[r2SCAN] tetragonal BaCu6P4 in #139: shear modulus = 39.9 GPa, Young's modulus = 105 GPa, Poisson ratio = 0.31, density = 6.00 g/cm³, hydrostatic bulk modulus = 91.9 GPa, universal anisotropy index = 0.29
[r2SCAN] cubic TiCoIrIn in #216: shear modulus = 73.7 GPa, Young's modulus = 195 GPa, Poisson ratio = 0.33, density = 11.4 g/cm³, hydrostatic bulk modulus = 187 GPa, universal anisotropy index = 0.69
[r2SCAN+rVV10] Y5GaSe5 in C2/m: shear modulus = 40.8 GPa, Young's modulus = 100 GPa, Poisson ratio = 0.23, density = 5.23 g/cm³, hydrostatic bulk modulus = 61.7 GPa, universal anisotropy index = 0.76
[r2SCAN] La2InGe in Amm2: shear modulus = 34.9 GPa, Young's modulus = 87.2 GPa, Poisson ratio = 0.25, density = 6.44 g/cm³, hydrostatic bulk modulus = 58.2 GPa, universal anisotropy index = 0.47
[r2SCAN] cubic Y4FeGa6Ge6 in #229: shear modulus = 37.8 GPa, Young's modulus = 98.1 GPa, Poisson ratio = 0.30, density = 6.62 g/cm³, hydrostatic bulk modulus = 81.2 GPa, universal anisotropy index = 0.16
[r2SCAN] hexagonal Hf6CoAs2 in #189: shear modulus = 88.0 GPa, Young's modulus = 220 GPa, Poisson ratio = 0.25, density = 12.7 g/cm³, hydrostatic bulk modulus = 146 GPa, universal anisotropy index = 0.12
[r2SCAN+U] monoclinic V6O13 in #8: shear modulus = 72.1 GPa, Young's modulus = 190 GPa, Poisson ratio = 0.32, density = 3.92 g/cm³, hydrostatic bulk modulus = 169 GPa, universal anisotropy index = 0.36; vs measured: V6O13 (C2/m): density = 3.92 g/cm³
[r2SCAN] orthorhombic Co2As in #38: shear modulus = 70.5 GPa, Young's modulus = 186 GPa, Poisson ratio = 0.32, density = 8.81 g/cm³, hydrostatic bulk modulus = 169 GPa, universal anisotropy index = 0.07; vs measured: Co2As (phase not stated): density = 8.28 g/cm³